DFT results

Calculations on Rb3SnSb3 in Cm with r2SCAN+rVV10 yield an interband ε2 (0.5 eV) of 1.3, an interband ε2 (0.75 eV) of 0.87, an interband ε2 (1 eV) of 0.78, an interband ε2 (1.25 eV) of 1.9, an interband ε2 (1.5 eV) of 3.2 and an interband ε2 (2 eV) of 5.9.

With HSE06, we obtain for CoF$_{6}$K$_{2}$Mg in P4/mmm a calculated least direct gap of 5.11 eV.

With r²SCAN, we obtain for Al$_{2}$Ga$_{4}$La in Immm a states at the Fermi level of 0.13 per eV per atom.

With r2SCAN+rVV10, we obtain for SrSe3 in Pc a formation energy of -1.1 eV/atom.

Calculations on Ho$_{5}$Sb$_{3}$ in P6$_{3}$/mcm with r2SCAN+rVV10 yield a volume of 26 Å³/atom.

Calculations on OSc$_{2}$Sn$_{2}$Ti$_{2}$ in I4/mmm with r²SCAN yield a plasma frequency of 2.01 eV, a rms Fermi velocity of 2.30 ×10⁵ m/s, a resistivity times mean free path of 31.1 ×10⁻¹⁶ Ω m², a lowest plasma frequency of 1.69 eV, a highest plasma frequency of 2.16 eV and a resistivity times mean free path along best axis of 27.9 ×10⁻¹⁶ Ω m².

Calculations on CdCsN$_{3}$O$_{6}$ in R3 with r²SCAN yield an elastic constant (C15) of -0.5 GPa.

With r²SCAN, we obtain for stannite-type CoCu$_{2}$S$_{4}$Si an electron density of states mass of 4.2 m_e, an effective density of conduction states at 300 K of 2.2e+20 per cm³, a distance to the next conduction band of its spin of 0.06 eV, a hole mass of 1.1 m_e, a hole density of states mass of 2.7 m_e and an effective density of valence states at 300 K of 1.1e+20 per cm³.

Calculations on Mn3Cr2Ge3O12 in Ia-3d with r2SCAN+U yield a quadrupole coupling size (Cr) of 0.504 MHz, a highest NQR line (Cr) of 0.252 MHz, a field gradient Vzz (Ge) of -4.53 ×10²¹ V/m², a field gradient's asymmetry (Ge) of 0.00, a quadrupole coupling size (Ge) of 21.5 MHz and a highest NQR line (Ge) of 3.58 MHz.

With r²SCAN, we obtain for AsSc$_{5}$Se$_{4}$ in Immm a width of hyperbolic range of 0.00 eV and a mean interband ε2 from 800 to 2500 nm of 2.5.

Calculations on the 99Ru Mössbauer spectrum of YRuIrP2 in I-4m2 with r²SCAN yield an isomer shift against Ru metal (Ru) of -0.55 mm/s, a quadrupole coupling (Ru) of -0.13 mm/s, a field gradient Vzz (Ru) of -1.63 ×10²¹ V/m² and a field gradient's asymmetry (Ru) of 0.00.

Calculations on CdCl$_{6}$KPu in P-31c with HSE06 yield a calculated least direct gap of 3.71 eV.